GGA-PBE predicts that AlGa₃Eu (space group I4mm, no. 107) has a maximum site-projected spin moment of 6.553 Bohr magnetons.